Simulation summary

- aluminium nitride (AlN), defect pair of silicon replacing aluminum and a nitrogen interstitial, charge 0, Cs symmetry, local vibrational mode: the highest of 2, an asymmetric N-N-Si stretch: RPBE at r2SCAN's lattice harmonic wavenumber 1189 cm-1
- α-aluminium oxide, defect pair of carbon replacing oxygen and silicon replacing aluminum, charge +2, C1 symmetry, local vibrational mode: the only one, shared by the defect's C and Si: DFT-r2SCAN (remark: its lab check passed, but had no case like this) harmonic wavenumber 932 cm-1, harmonic wavenumber (80-site cell, one k-point) 947 cm-1, harmonic wavenumber (¹³C in place of ¹²C at the defect's C) 909 cm-1, harmonic wavenumber (³⁰Si in place of ²⁸Si at the defect's Si) 927 cm-1
- bare Mo(110), band of the antisymmetric deformation of CH3 bonded to Al (2 modes per cell) at the reacting site after the step AlHMe2 → AlMe2* + H*, 1.1 nm² cell: rev-vdW-DF2 (remark: such values missed their lab check in r2SCAN+rVV10; the product may have lower forms) harmonic wavenumber (intensity-weighted mean) 1386 cm-1
- zinc(II) oxide (ZnO), phosphorus replacing oxygen, charge 0, Cs symmetry, local vibrational mode: the highest of 3, in a phonon gap: DFT-r2SCAN (remark: its lab check passed, but had no case like this; may depend on the cell's size and k-points) harmonic wavenumber 346 cm-1
- HfO2 [Pca21], C on O's site next to N on O's site, charge 0, at a 4-fold site of O, C1 symmetry, local vibrational mode: the only one, mainly a stretch of N-C: DFT-r2SCAN (remark: its lab check passed, but had no case like this) harmonic wavenumber 979 cm-1, harmonic wavenumber (¹⁵N in place of ¹⁴N at the defect's N) 966 cm-1, harmonic wavenumber (¹³C in place of ¹²C at the defect's C) 958 cm-1
- amorphous SiO2 slab bearing 4.1 OH per square nanometer of surface, band of the antisymmetric N-C stretch of CH3 bonded to N (mixed with the antisymmetric Si-O stretch of O bonded to two Si; the lower in wavenumber of 2 such; one mode per cell) at the reacting site after the step O-H* + SiMe2(NMe2)2 → O-SiMe(NMe2)2* + CH4, 1.5 nm² supercell: r2SCAN+rVV10 (remark: such values missed their lab check in r2SCAN+rVV10; one small patch, and a learned potential made the glass; the product may have lower forms) harmonic wavenumber 1143 cm-1
- bare Ru(0001), band of the rock of CH3 bonded to Al and Ru (the lower in wavenumber of 2 such; one mode per cell) at the reacting site after the step AlMe3 → AlMe2* + Me*, 1.0 nm² cell: rev-vdW-DF2 (remark: such values missed their lab check in r2SCAN+rVV10; the product may have lower forms) harmonic wavenumber 506 cm-1
- (0001) surface of β-Si3N4 bearing 6.0 OH and 6.0 NH per square nanometer, band of the bend of NH bonded to two Si (the higher in wavenumber of 2 such; 2 modes per cell) at the reacting site before the step O-H* + HfCl4 → O-HfCl3* + HCl, 1.5 nm² supercell: r2SCAN+rVV10 (remark: such values missed their lab check in r2SCAN+rVV10) harmonic wavenumber (intensity-weighted mean) 1193 cm-1, harmonic wavenumber with D in place of H 1013 cm-1